Simulation summary

* Ba2BiTaO6 [R-3], Mg_Bi, substitution level 1/4: DFT-HSE06 (remark: doubtful) net spin moment of the cell 0.249 μB, largest spin moment on one atom 0.018 μB
* La2Zn5Al3 [P-4m2]: DFT (LDA) density of states within about 0.4 eV of the Fermi level 0.443 states/eV per atom
* cubic zirconium vanadate [Pa-3], Fe_Zr, substitution level 1/4: DD-r2SCANH net spin moment of the cell 2 μB, largest spin moment on one atom 2.033 μB
* Ca2ZnNSb [P4/mmm]: LDA (VWN) density of states within about 0.4 eV of the Fermi level 0.123 states/eV per atom
* SnZnTe2 [P63mc]: PET-OMAD-S+D3(BJ) (machine-learned potential) elastic constant C44 9.33 GPa, Poisson's ratio (Hill average) 0.304
* Zr8CrFe2Pt [C222]: DFT-r2SCAN (remark: doubtful) largest spin moment on one atom 2.192 μB
* BaMgAu, thin film exposing the (101) face, slab thickness of about 12 Å, indexed in the ordered cell, Au atoms nearest the surface replaced with Si: BEEF-vdW work function 3.65 eV
* ZrCd3 [Pm-3m], (111) surface, 15.0 Å film: DFT-PBEsol density of states within about 0.2 eV of the Fermi level 0.788 states/eV per atom
* SrRuPb2O6 [P21/c], (001) surface plane, 8.3 Å slab: vdW-DF-cx magnetic moment 0.05 μB/atom
* VW2Si6 [I4/mmm], (110) surface plane, 9.0 Å slab: DFT-PBEsol calculated band gap 0.00 eV
* Au2Ag3 [I4/mmm]: DFT-PBEsol density of states within about 0.4 eV of the Fermi level 0.242 states/eV per atom
* Au3Ag4 [Immm]: DFT-HSE06 (remark: doubtful: it includes the strain energy of another functional's geometry) formation energy -0.06 eV/atom
* Sn3Ge5Se5Te3 [Pm]: DFT-HSE06 calculated widest gap near the Fermi level 0.987 eV, calculated gap between filled and empty levels 0.987 eV
* Cr3OsS4 [P-1]: DFT-HSE06 (remark: doubtful) calculated band gap 0.24 eV
* SrRuGe3 [I4mm], (100) surface plane, 13.3 Å slab: DFT-HSE06 density of states within about 0.2 eV of the Fermi level 0.423 states/eV per atom
* V6Cu3Ag [Amm2]: PET-OMat-S (machine-learned potential) shear modulus (Hill average) 50.25 GPa, Young's modulus (Hill average) 136.3 GPa, highest zone-centre vibration of the computed cell 298.1 cm⁻¹, energy of mixing from V3Cu2 and V3Ag2 in the I4/mmm structure 26.77 meV/atom, Poisson's ratio (Hill average) 0.356, longitudinal speed of sound in a polycrystal 5.488 km/s
* K2AgCoH6 [P-3m1], (11-20) surface plane, 8.4 Å slab: DFT-HSE06 ionization potential 4.88 eV
* NaLiMnBr4 [I-4]: DFT-PBEsol elastic constant C44 3.28 GPa, highest zone-centre vibration of the computed cell 304.4 cm⁻¹, largest spin moment on one atom 4.326 μB, Poisson's ratio (Hill average) 0.369, longitudinal speed of sound in a polycrystal 1.763 km/s, transverse speed of sound in a polycrystal 0.802 km/s
* 1T'-tungsten telluride [P21/m]: r2SCAN+rVV10 density of states within about 0.4 eV of the Fermi level 0.222 states/eV per atom
* TiGeO4 [I-4m2], (100) surface, 7.4 Å film: MACE-MPA-0 (machine-learned potential) surface energy 0.69 J/m2
* La7BiSb2N2 [I4/mmm]: DFT-r2SCAN formation energy -1.24 eV/atom
* CaPtAl2, (11-20) film, about 9 Å thick (on the ordered crystal's own axes), with Mg for the outermost Al: DFT-PBEsol work function 3.55 eV
* Pd4AgHg2 [Immm]: DFT-PBEsol density of states within about 0.4 eV of the Fermi level 0.387 states/eV per atom, shear modulus (Hill average) 44.76 GPa, Young's modulus (Hill average) 122.6 GPa, highest zone-centre vibration of the computed cell 187.2 cm⁻¹, energy of mixing from Pd4Ag3 and Pd4Hg3 in the Immm structure -20.00 meV/atom, Poisson's ratio (Hill average) 0.370
* Na2ZnGe2S6 [Cc], Hg_Na (6-fold site), substitution level 1/8: DD-r2SCANH (remark: doubtful) calculated widest gap near the Fermi level 1.630 eV [measured: undoped Na2ZnGe2S6 (Cc): band gap 3.25 eV]
* MoMnIr2 [P4/mmm], neutral Mo-on-Mn antisite, 32-atom cell, from the pure elements: SevenNet-l3i5 (machine-learned potential) formation energy -0.16 eV
* Sb2Se [P-3m1], Pb_Sb (site 3 of 3), substitution level 1/24: r2SCAN+D3(BJ) calculated gap between filled and empty levels 0.000 eV
* yttrium tantalate [Pmn21], (110) surface plane, 9.7 Å slab: DFT-HSE06 (remark: doubtful: the cells may differ in a second way, such as a distortion that only some of them made, so their differences needn't come from the stated change) calculated band gap 4.68 eV [measured: bulk YTaO4 (phase not stated): optical gap 5.0 eV (luminescence excitation spectrum)]
* monoclinic indium tantalate, Sc_In, substitution level 1/4: r2SCAN0 calculated widest gap near the Fermi level 6.493 eV, calculated gap between filled and empty levels 6.493 eV
* Mg2PdAu6 [C2/m]: EAM (force field) volume 17.5 Å³/atom
* Ba2Ca3Ag2 [C2/m], (110) surface plane, 12.6 Å slab: DFT (LDA) work function 2.77 eV
* YbCu2Si2 [I4/mmm], (100) surface plane, 5.9 Å slab: r2SCAN+SOC density of states within about 0.2 eV of the Fermi level 2.529 states/eV per atom
* B2NP [Pmc21]: PBEsol+D3(BJ) electron effective mass 0.37 m_e